{"compound": "Si₂H₆* dissociation to 2 SiH₃* on Ru(0001) pre-covered with 11.8 Si atoms/nm²", "system": "1.02 nm² surface supercell", "method": "optB88-vdW//rev-vdW-DF2", "remark": "the same calculation in rev-vdW-DF2 missed its lab check on clean surfaces' barriers; the layer has a lower arrangement that the search missed; a lower path, on which other bonds change too, may exist", "barrier height from the adsorbed reactant to the transition state [eV]": 0.82, "saddle-point energy with respect to the gaseous reactant [eV]": 0.37}
{"compound": "decomposition of the AlCl adsorbate to Al and Cl adatoms on cobalt (0001)", "method": "rev-vdW-DF2", "remark": "this method missed its lab check", "barrier height from the adsorbed reactant to the transition state [eV]": 0.70, "saddle-point energy with respect to the gaseous reactant [eV]": -1.97}
{"compound": "CCO* → CO* + C* on Mo(110)", "method": "optB88-vdW//rev-vdW-DF2", "remark": "the same calculation in rev-vdW-DF2 missed its lab check", "barrier height from the adsorbed reactant to the transition state [eV]": 0.79}
{"compound": "decomposition of adsorbed HI to H and I adatoms on Si-terminated tetragonal-phase MoSi₂(112) already carrying 14.5 O adatoms per square nanometer", "system": "1.24 nm² surface supercell", "method": "rev-vdW-DF2", "remark": "this method missed its lab check on clean surfaces' barriers; the surface itself rearranges; the layer has a lower arrangement that the search missed; may include a further rebuilding of the surface", "barrier height from the adsorbed reactant to the transition state [eV]": 0.15}
{"compound": "bond-breaking step RhCl₂* → RhCl* + chlorine adatom on rhodium (211) with a preadsorbed CO density of 5.6 nm⁻²", "system": "1.07 nm² surface supercell", "method": "RPBE//rev-vdW-DF2", "barrier height from the adsorbed reactant to the transition state [eV]": 0.52, "reverse reaction barrier with respect to separately adsorbed products [eV]": 0.38, "E_TS(covered) − E_TS(clean), both relative to the gas phase [eV]": 1.31}
{"compound": "Ti(CH₃)Cl₂(ads) → TiCl₂(ads) + CH₃(ads) on C54-phase TiSi₂(111) with Si termination", "method": "optB88-vdW//rev-vdW-DF2", "remark": "the same calculation in rev-vdW-DF2 missed its lab check; a pose that displaces a surface atom is lower; the top lies below the separated reactants or products", "barrier height from the adsorbed reactant to the transition state [eV]": -0.06}
{"compound": "the reaction Al(N(CH3)2)2(acac)* → Al(N(CH3)2)(acac)* + N(CH3)2* on Al-terminated RuAl(100)", "system": "acac: acetylacetonate", "method": "rev-vdW-DF2", "remark": "this method missed its lab check; the program warned about an electronic state", "barrier height from the adsorbed reactant to the transition state [eV]": 0.26, "saddle-point energy with respect to the gaseous reactant [eV]": -3.13}
{"compound": "reaction Ir(MeCp)(chd)* → Ir(cyclo[C(CH2)CHCHCHCH])(chd)* + H* on Ir(111) precovered with 5.6 NH per nm²", "system": "1.61 nm² cell, chd: 1,3-cyclohexadiene", "method": "optB88-vdW//rev-vdW-DF2", "remark": "the same calculation in rev-vdW-DF2 missed its lab check on clean surfaces' barriers; the layer has a lower arrangement that the search missed; the barrier may be too high, as the path starts above the reactants' lowest state; the search may have missed a lower arrangement of the layer", "barrier height from the adsorbed reactant to the transition state [eV]": 1.39, "saddle-point energy with respect to the gaseous reactant [eV]": 0.19}
{"compound": "the reaction cyclo[CCHCHCHCH]* → cyclo[CCCHCHCH]* + H* on Si-terminated CoSi2(111)", "method": "RPBE//rev-vdW-DF2", "barrier height from the adsorbed reactant to the transition state [eV]": 1.00}
{"compound": "the reaction Co(PF3)3* → Co(PF3)2* + PF3* on Al/Co-terminated CoAl(110)", "method": "RPBE//rev-vdW-DF2", "remark": "the program warned about an electronic state; the barrier may be far too high, as the path may not begin at the reactant's lowest pose; only an estimate, as no saddle converged", "barrier height from the adsorbed reactant to the transition state [eV]": 0.46}